## Li–O in 20 nm of Ga21In15N36
VASP (HSE06 on PBE+U geometries) results
e⁻ capture barrier: 0.133 eV
log10 of the nonradiative SRH lifetime: -7.85 s

## SnS, doped with 10^18 cm⁻³ Na, grown at 500 °C with anion share 1 and 10^−2.5 bar of hydrogen, annealed at 275 °C
VASP (PBEsol) results
remark: hydrogen from H2 or its compound with the anion, whichever gives it the lower chemical potential
log10 of the p-type carrier density in 1/cm³: 19.70
acceptor ionization energy: 0.00140 eV
supersaturation in energy terms: -0.565 eV

## SnSe, doped with 10^18.85 cm⁻³ Na, grown at 460 °C with anion share 1
VASP (PBEsol with hybrid band edges) results
log10 of the p-type carrier density in 1/cm³: 19.04
log10 of the number of compensating elementary charges per cm³: 13.64
supersaturation in energy terms: -0.314 eV

## CuGaSe2, doped with 10^18.5 cm⁻³ Na, grown at 600 °C with anion share 1 and copper share 1
VASP (PBEsol with hybrid band edges) results
log10 of the p-type carrier density in 1/cm³: 17.70
log10 of the number of compensating elementary charges per cm³: 19.79
supersaturation in energy terms: -0.0766 eV

## pyrite-type MgO2, compare: mixture
LDA against the same mixture results
LDA energy relative to the mixture of competing phases: 94 meV per atom

## MgBH2F2(BF4) (space group P1, No. 1)
r2SCAN+U, scaled to measurement results
r²SCAN+U emission energy E_em of Mn²⁺: 2.13 eV

## PrGaSi(112) surface (space group I41md, No. 109)
DFT (r2SCAN) results
γ_surf: 0.98 J/m²

## PdPtCu (space group P-3m1, No. 164)
DFT (r2SCAN) results
remark: the magnetic order is undecided
net spin moment: 0.08 Bohr magnetons per atom